Task: estimate the ωB97M-V//ωB97X-D3(BJ) result for gaseous Hf(NMe2)3 (name: tris(dimethylamido)hafnium).
Answer: change in the cation's energy on relaxing from the neutral's geometry -0.22 eV

Q: What does RPBE//r2SCAN+rVV10 give for the etch step *AlBr + *Br → AlBr2(g) (the Al is an adatom, and takes Br from the terrace) on Al(111) at a terrace loading of 3.6 Br/nm² (1.10 nm² surface cell) (remark: not checked against measurements; another form of the site takes a further ligand with no barrier; the open-shell product is less sure)?
A: The reaction energy (to the separated products) is 1.08 eV.

Task: estimate the DD-RSH-CAM result for $\mathrm{B_{i}}$ in 3C-SiC (F-43m) (remark: a lower state may be missing; a charge may not be stable; this method missed its lab check).
Answer: transition level above valence band (+3/+2) 1.53 eV, transition level below conduction band (+3/+2) 0.91 eV, transition level above valence band (+2/+1) 1.72 eV and transition level below conduction band (+2/+1) 0.72 eV

Task: estimate the ωB97X-D3(BJ) result for gaseous ZrCp2Cl2⁺ (doublet, cation of: dichlorobis(cyclopentadienyl)zirconium).
Answer: zero-point energy 4.687 eV

Q: What does r²SCAN give for $\mathrm{Ni_{i}}$ in Ge (neutral charge state) (remark: rough, as an atom is too loosely held to be harmonic)?
A: The on-site force constant of Ni (softest direction) is 0.9 eV/Å², the on-site force constant of Ni (intermediate direction) is 4.7 eV/Å² and the on-site force constant of Ni (stiffest direction) is 4.7 eV/Å².

Task: estimate the rev-vdW-DF2 result for SF6 adsorbed on bare TiN(111), ending in Ti (coverage 1.08 per nm², reacted: split into SF (on Ti) and 5 × F (on Ti), 5 S-F bonds opened) (remark: the same calculation in r2SCAN+rVV10 missed its lab check; other products may be lower).
Answer: reactive adsorption energy from the gas (negative if exothermic) -19.84 eV

Task: estimate the r2SCAN+rVV10 result for the reaction Al (second layer) + Si (top layer) → Al (top layer) + Si (second layer) (direct exchange between the top two layers; the two bonded atoms swap places directly, with no adatom or vacancy to help) on 2×1-reconstructed clean Si(001) surface at +1.5% biaxial in-plane strain (2.44 nm² surface cell) (remark: a bare dimer is flat rather than buckled in some state; on this stretched face a flat dimer may be lower).
Answer: zero-point correction to the activation barrier -0.05 eV and zero-point correction to the reaction energy 0.01 eV

Task: estimate the r²SCAN result for an O atom (bonded to 3 In; 3.17 Å from the defect) at an O vacancy holding two H (charge 0; as two H on metals; the missing O was bonded to 2 In, 1 Ga and 1 Zn; nearest metals Ga at 1.8 Å, In at 2.2 Å, In at 2.3 Å, Zn at 2.3 Å and In at 3.6 Å) in amorphous InGaZnO$_{4}$ generated with a cooling rate of 270 K/ps (remark: such values missed their lab check; a learned potential made the glass).
Answer: quadrupole coupling C_Q of ¹⁷O 4.65 MHz and field-gradient asymmetry η 0.86

Q: What does r2SCAN+rVV10 give for polar orthorhombic (Pca21) HfO2 ((101) film at +3% biaxial strain, single domain, axis 1 the long one and 3 along the polarization as counted from fluorite)?
A: The clamped-ion elastic constant C33 is 436 GPa.

Q: What does transition-state theory on ωB97M(2)//PBE0-D3(BJ) give for the gas-phase reaction TiMe4 + HF → TiMe3F + CH4 (remark: not checked against measurements; the reactants first form a complex; the barrier from the reactants' complex may be much higher)?
A: The log10 of the rate per molecule in s⁻¹ under 100 Pa of the co-reactant (200 °C) is 3.8, the log10 of the rate per molecule in s⁻¹ under 100 Pa of the co-reactant (300 °C) is 3.7 and the log10 of the rate per molecule in s⁻¹ under 100 Pa of the co-reactant (400 °C) is 3.6.

Task: estimate the harmonic transition-state theory on r2SCAN+rVV10//rev-vdW-DF2 result for the surface reaction cyclo[CH(SiH)CHCHCHCH](ads) → cyclo[CH(Si)CHCHCHCH](ads) + H(ads) on NiSi(111) with mixed Ni/Si termination (remark: the same calculation in rev-vdW-DF2 missed its lab check on barriers; the saddle is mainly another motion than the bond's breaking).
Answer: log10 of the forward rate constant in s⁻¹ (200 °C) 8.0, log10 of the forward rate constant in s⁻¹ (300 °C) 9.1, log10 of the forward rate constant in s⁻¹ (400 °C) 9.8 and log10 of the backward rate constant in s⁻¹ (300 °C, per site at unit coverages) 1.7

Q: What does rev-vdW-DF2 give for the reaction Mo(C$_{6}$H$_{6}$)(CO)$_{3}$* + O* → Mo(C$_{6}$H$_{6}$)(CO)$_{2}$* + CO$_{2}$* on the Mo(110) surface (remark: this method missed its lab check)?
A: The activation barrier from the separately adsorbed reactants is 2.38 eV.

Task: estimate the RPBE ΔSCF on r2SCAN+rVV10 geometries result for a surface Ti atom (bonded to 8 Si, and to Cl and Ti of the adsorbate; level with the adsorbate-free surface's top heavy atom; one of 2 alike) beside reacted TiCl4 (split into Cl3Ti (on Si and Ti) and Cl (on Ti)) on clean C54-TiSi$_{2}$(001) slab (0.64 nm⁻² coverage) (remark: its lab check passed, but had no case like this; the thin slab distorts; the surface is metastable, as it has a lower form; its calibration, in a metal, may not carry over; other products may be lower).
Answer: core-level Ti 2p3/2 binding energy (from the Fermi level, calibrated to one measured line) 453.97 eV

Q: What does GGA-PBEsol give for a 6-atom Ir cluster on bare β-Mo$_{2}$N(001) (energetically best arrangement flat on the substrate) (remark: the flat form isn't level)?
A: The shortest Ir-Ir distance within the cluster is 2.40 Å, the shortest distance to a surface Mo atom is 2.55 Å, the net Bader charge on the cluster is -3.08 e, the net Hirshfeld spin moment on the cluster is 0.0 μB and the adhesion energy against the free cluster frozen in this shape (positive if bound) is 24.30 eV.

Task: estimate the PBE0-D3(BJ)//ωB97X-D3(BJ) result for the gas-phase dissociation TeEtCl → TeCl + C2H5 (remark: not checked against measurements).
Answer: bond dissociation energy at 0 K 2.14 eV

Q: What does harmonic transition-state theory on rev-vdW-DF2 give for the reaction SiCl3N(CH3)2* → N(CH3)2* + SiCl3* on Si-terminated TiSi(210) (axes b < c < a) (remark: this method missed its lab check on barriers; only an estimate, as no saddle converged)?
A: The log10 of the forward rate constant in s⁻¹ (200 °C) is 2.4, the log10 of the forward rate constant in s⁻¹ (300 °C) is 4.0, the log10 of the forward rate constant in s⁻¹ (400 °C) is 5.2, the log10 of the backward rate constant in s⁻¹ (300 °C, per site at unit coverages) is -4.3 and the log10 of the reaction probability per collision from the gas (300 °C) is -6.1.